First-principles data

crystal  symmetry  system  functional  remark  result
C6H3F3  C2/c  at 1.5 GPa  HSE06+D3(BJ)  doubtful  hole mass (harmonic mean over directions) 3.421 m_e
monoclinic Pb2HgS2Cl2  C2/m  -  GGA-PBEsol  doubtful  hole mass (harmonic mean over directions) 2.136 m_e
triclinic C10H6Te2  P-1  -  LDA  -  hole mass (harmonic mean over directions) 2.290 m_e
rhombohedral SrCaLa2CoTe2O12  R3  -  r²SCAN  doubtful  hole mass (harmonic mean over directions) 8.464 m_e
monoclinic Ba2BiTaO6  C2/m  -1.5% (010) biaxial strain  GLLB-SC  -  hole mass (harmonic mean over directions) 0.457 m_e
AlBN2  Pmm2  at 6 GPa  LDA  -  hole mass (harmonic mean over directions) 1.164 m_e
orthorhombic HfSi6C7  Imm2  -  r²SCAN  -  hole mass (harmonic mean over directions) 0.674 m_e
tetragonal K2AgBr7  I4/mmm  -  r²SCAN  doubtful  hole mass (harmonic mean over directions) 0.356 m_e
rhombohedral MgIn2CdCl6  R3  -  GGA-PBEsol  -  hole mass (harmonic mean over directions) 1.541 m_e; shear modulus (Hill average) 5.31 GPa; Young's modulus (Hill average) 15.05 GPa; elastic constant C11 49.73 GPa; elastic constant C12 38.54 GPa
monoclinic C6H6INO  P21  -  LDA  -  hole mass (harmonic mean over directions) 1.488 m_e
monoclinic Ga2Si2O7  C2/m  -1.2% axial strain in the [001] direction  GGA-PBEsol  -  hole mass (harmonic mean over directions) 1.525 m_e; energy relative to the unstrained cell 1.246 meV/atom; uniaxial stress, positive in tension -2.879 GPa
cubic CsNa2As  Fm-3m  -  r²SCAN  -  hole mass (harmonic mean over directions) 0.304 m_e; elastic constant C11 45.82 GPa; elastic constant C12 9.72 GPa; elastic constant C44 0.25 GPa